HBr adsorbed on amorphous SiO2 with 2.1 OSiMe3 and 2.1 OH per nm², coverage 0.69 per nm², intact by r²SCAN+rVV10 (remark: one small patch, and a learned potential made the glass; the surface is metastable, as it has a lower form) => shortest H-bond distance r(H···O), adsorbate Br-H donor 1.82 Å, largest change in bromine-hydrogen bond length on adsorption 0.031 Å